DFT results

HSE06 predicts that gadolinium on the titanium site (Gd<sub>Ti</sub>) in C54 TiSi<sub>2</sub> (1 in 12) has a density of states within about 0.4 eV of the Fermi level of 0.309 states/eV per atom, a spin polarisation near the Fermi level of -1.61 %, a net spin moment of the cell of 7.239 μB and a largest spin moment on one atom of 7.021 μB. r²SCAN predicts that yttrium on the europium site (Y<sub>Eu</sub>) in EuBi<sub>2</sub>O<sub>4</sub>Br in P4/mmm, #123 (1 in 4) has a density of states within about 0.4 eV of the Fermi level of 0.099 states/eV per atom, a spin polarisation near the Fermi level of 96.23 %, a net spin moment of the cell of 18 μB and a largest spin moment on one atom of 6.063 μB. r²SCAN predicts that chlorine on the sulfur site (Cl<sub>S</sub>) in AgCu<sub>2</sub>TiS<sub>4</sub> in I-42m, #121 (1 in 16) has a density of states within about 0.4 eV of the Fermi level of 0.599 states/eV per atom. HSE06 gives palladium on the tantalum site (Pd<sub>Ta</sub>) in TaSi<sub>2</sub> in P3<sub>2</sub>12, #153 (1 in 9) (remark: doubtful: the average over energy may be far from the value at the Fermi level itself, and can even change the other way) a density of states within about 0.4 eV of the Fermi level of 0.239 states/eV per atom. TM gives PdCuAl<sub>2</sub> in P4/mmm, #123 a density of states within about 0.4 eV of the Fermi level of 0.208 states/eV per atom. PBEsol predicts that a neutral gold-on-scandium antisite defect (Au<sub>Sc</sub>) in ScVAu<sub>4</sub> in P4/mmm, #123 (24-atom cell) has a density of states within about 0.4 eV of the Fermi level of 0.613 states/eV per atom, a spin polarisation near the Fermi level of 24.82 %, a net spin moment of the cell of 6.603 μB and a largest spin moment on one atom of 1.627 μB. PBEsol gives Zr<sub>6</sub>FeCo<sub>5</sub> in Cmmm, #65 a density of states within about 0.4 eV of the Fermi level of 0.923 states/eV per atom, a spin polarisation near the Fermi level of 7.30 %, a shear modulus (Hill average) of 46.07 GPa, a Young's modulus (Hill average) of 125.1 GPa, a largest spin moment on one atom of 0.894 μB and a Poisson's ratio (Hill average) of 0.357. PBEsol predicts that GdPd<sub>2</sub>Ga<sub>2</sub>Si in Cmmm, #65 has a density of states within about 0.4 eV of the Fermi level of 0.416 states/eV per atom, a spin polarisation near the Fermi level of -30.34 %, a shear modulus (Hill average) of 63.54 GPa, a Young's modulus (Hill average) of 164.1 GPa, a highest zone-centre vibration of the computed cell of 345.3 cm⁻¹ and a largest spin moment on one atom of 6.975 μB. HSE06 gives a neutral aluminum vacancy (V<sub>Al</sub>) in BaCaCuAl in R3m, #160 (28-atom cell) a density of states within about 0.4 eV of the Fermi level of 0.749 states/eV per atom. r²SCAN predicts that tellurium on the sulfur site (Te<sub>S</sub>) (site 2 of 4) in VSn<sub>2</sub>NbS<sub>8</sub> in P2/m, #10 (1 in 16) has a density of states within about 0.4 eV of the Fermi level of 0.190 states/eV per atom, a spin polarisation near the Fermi level of 70.44 %, a net spin moment of the cell of 3.973 μB and a largest spin moment on one atom of 1.657 μB. optB86b-vdW gives CaRu<sub>6</sub>P<sub>4</sub> in P-6m2, #187 a density of states within about 0.4 eV of the Fermi level of 0.597 states/eV per atom. vdW-DF-C09 predicts that copper on the rhodium site (Cu<sub>Rh</sub>) in Ir<sub>3</sub>Rh<sub>2</sub> in I4/mmm, #139 (1 in 10) has a density of states within about 0.4 eV of the Fermi level of 1.113 states/eV per atom.